Computed values

| formula | space group | functional | result |
|---|---|---|---|
| Ba2CuZn3Sn4 | P-4m2 | r2SCAN meta-GGA | unscreened plasma energy of the conduction electrons 3.81 eV; lowest bare plasma energy over all polarisations 2.93 eV; lowest-energy plasmon 11.45 eV; solar absorptance of an opaque sample 42 %; visible light transmittance of a 10 nm film 22 %; width of the photon-energy range with hyperbolic dispersion 0.08 eV |
| Ca-Zn-Ga compound Ca3Zn3Ga8 | Immm, orthorhombic | r2SCAN meta-GGA | unscreened plasma energy of the conduction electrons 4.32 eV; lowest bare plasma energy over all polarisations 3.45 eV; lowest-energy plasmon 13.48 eV; −Re(ε)/Im(ε) at a wavelength of 633 nm 0.02; solar absorptance of an opaque sample 35 %; visible light transmittance of a 10 nm film 14 % |
| CaPt5Ga2 | Immm | r2SCAN meta-GGA | unscreened plasma energy of the conduction electrons 4.76 eV; lowest bare plasma energy over all polarisations 3.57 eV; solar absorptance of an opaque sample 40 %; visible light transmittance of a 10 nm film 18 %; width of the photon-energy range with hyperbolic dispersion 0.00 eV; mean interband ε″ (800–2500 nm) 29 |
| copper indium telluride CuIn2Te4 | C2/m, monoclinic | r2SCAN+rVV10 | unscreened plasma energy of the conduction electrons 2.53 eV; lowest bare plasma energy over all polarisations 0.95 eV; lowest-energy plasmon 15.09 eV; solar absorptance of an opaque sample 61 %; visible light transmittance of a 10 nm film 38 %; width of the photon-energy range with hyperbolic dispersion 0.19 eV |